Computed values

Within r2SCAN+rVV10, As2Ba4O (space group I4mm, tetragonal) is found to have a nearest-neighbour bond length d(Ba–O) of 2.57 Å and a nearest-neighbour bond length d(Ba–As) of 3.19 Å. Within r2SCAN+rVV10, C18H12Br2N2Pd (space group P-1, triclinic) is found to have an average electron effective mass of 5.40 m0. As2CaLaPd5 (space group P4/mmm, tetragonal) was studied in r²SCAN, where its electron occupation of the 5d subshell per lanthanum atom equals 2.0, its EF-referenced center of mass of the occupied La 5d partial DOS equals -3.11 eV, its electron occupation of the 4f subshell per lanthanum atom equals 0.2, its EF-referenced center of mass of the occupied La 4f partial DOS equals -2.48 eV, its electron occupation of the 4d subshell per palladium atom equals 9.4 and its EF-referenced center of mass of the occupied Pd 4d partial DOS equals -3.06 eV. Within r2SCAN+rVV10, GeIn2Li2Se6 (space group Cc, monoclinic) is found to have a formation energy per atom of -0.82 eV atom⁻¹. Within r²SCAN, AuSc2Zn2 (space group I4mm, tetragonal) is found to have a small-sphere absorption in water over the 400–700 nm range of 14 μm²/μm³ and a small-sphere absorption in water over the 700–1350 nm range of 3.6 μm²/μm³. Within r2SCAN+rVV10, Cs2PtSb2 (space group Cmcm, orthorhombic) is found to have an average partial charge on cesium by Bader partitioning of 0.72 e, an average partial charge on platinum by Bader partitioning of -0.85 e and an average partial charge on antimony by Bader partitioning of -0.30 e. Within r²SCAN, BaPd5Sb3 (space group Cmcm) is found to have an average partial charge on barium by Bader partitioning of 1.34 e, an average partial charge on palladium by Bader partitioning of -0.38 e and an average partial charge on antimony by Bader partitioning of 0.19 e. Within r2SCAN+U, BGaNi2O5 ludwigite is found to have a computed V(∂Eg^dir/∂V) of -0.14 eV, a normalized volume derivative of the magnetic moment, (V/M)(dM/dV) of 0.02 and a K of 196 GPa. Ca4SnP (space group P4/mmm) was studied in r²SCAN, where its average Bader volume per Ca atom equals 17.1 Å3, its average Bader volume per Sn atom equals 66.8 Å3 and its average Bader volume per P atom equals 49.7 Å3. ZrNi4Au (space group F-43m) was studied in r²SCAN, where its main component Vzz of the EFG tensor at Zr equals 0.00 ×10²¹ V/m², its main component Vzz of the EFG tensor at Ni equals -1.13 ×10²¹ V/m², its asymmetry parameter of the electric field gradient at Ni equals 0.00, its size of the Ni NMR quadrupolar coupling CQ equals 4.44 MHz, its position of the highest-frequency peak in the nickel NQR spectrum equals 2.22 MHz and its main component Vzz of the EFG tensor at Au equals 0.00 ×10²¹ V/m². Within r²SCAN, Ca2PdRuSn4 (space group Amm2, orthorhombic) is found to have a formation energy per atom of -0.56 eV atom⁻¹. Ga2GeSe4 (space group Cccm) was studied in r²SCAN, where its average electron effective mass equals 0.39 m0. Gd3Ge3Ru2 (space group Cmcm, orthorhombic) was studied in r²SCAN, where its electron occupation of the 5d subshell per gadolinium atom equals 2.1, its EF-referenced center of mass of the occupied Gd 5d partial DOS equals -2.23 eV, its electron occupation of the 4f subshell per gadolinium atom equals 7.0, its EF-referenced center of mass of the occupied Gd 4f partial DOS equals -5.13 eV, its electron occupation of the 4d subshell per ruthenium atom equals 7.4 and its EF-referenced center of mass of the occupied Ru 4d partial DOS equals -2.15 eV. Br4Cs2S (space group I4/mmm, tetragonal) was studied in r2SCAN+rVV10, where its effective mass of conduction electrons within the a–b plane equals 0.51 m0. P2Ru3 (space group P-3m1, trigonal) was studied in r²SCAN, where its intensity reflection coefficient at 450 nm equals 47 %, its intensity reflection coefficient at 550 nm equals 47 %, its intensity reflection coefficient at 633 nm equals 44 % and its intensity reflection coefficient at 650 nm equals 43 %. PdSe3Te (space group P-1, triclinic) was studied in r2SCAN+rVV10, where its elastic tensor component C11 equals 45.4 GPa, its elastic tensor component C12 equals 5.7 GPa, its elastic tensor component C13 equals 0.6 GPa, its elastic tensor component C22 equals 96.1 GPa, its elastic tensor component C23 equals 23.3 GPa and its elastic tensor component C33 equals 51.0 GPa. Within HSE, BiCa4OSb (space group I4mm, tetragonal) is found to have a computed smallest direct gap of 1.80 eV, a computed band-gap energy (incl. SOC) of 1.07 eV and a computed minimum vertical band gap in the presence of SOC of 1.37 eV. Sr2CuAu6Sn (space group C2/m) was studied in r²SCAN, where its L* value equals 83, its a* equals -1, its b* coordinate in CIELAB colour space equals 4 and its C*ab equals 4. Within r²SCAN, Cu2PtZn (space group Pmmn, orthorhombic) is found to have an average Bader volume per Pt atom of 18.6 Å3, an average Bader volume per Cu atom of 11.2 Å3 and an average Bader volume per Zn atom of 10.8 Å3. Within r2SCAN+rVV10, AgNa2Se6U2 (space group C2/m, monoclinic) is found to have an absolute value of the spin moment μS at the U site (SOC included) of 1.53 μ_B. Within r2SCAN+rVV10, RbHgI3·H2O (space group Cc, monoclinic) is found to have an electron occupation of the 4p subshell per rubidium atom of 6.0, a Rb 4p-band center vs. VBM (occupied states) of -9.64 eV, an electron occupation of the 5d subshell per mercury atom of 10, a Hg 5d-band center vs. VBM (occupied states) of -6.03 eV, an electron occupation of the 2p subshell per oxygen atom of 5.0 and an O 2p-band center vs. VBM (occupied states) of -4.71 eV. Within r²SCAN, Mn2Rh3Sb (space group P-3m1, trigonal) is found to have a formation energy per atom of -0.53 eV atom⁻¹. Within r²SCAN, half-Heusler BiHfIr is found to have an elastic tensor component C11 of 236 GPa, an elastic tensor component C12 of 108 GPa and an elastic tensor component C44 of 61.7 GPa. In3MnO6 (space group R-3, rhombohedral) was studied in r2SCAN+U, where its Curie temperature equals 51 K, its mean-field estimate of the ordering temperature equals 72 K, its paramagnetic Curie temperature θp equals 63 K, its energy width of the spin-wave spectrum equals 20 meV, its magnon stiffness constant D equals 34 meV Å² and its exchange stiffness equals 0.44 pJ/m.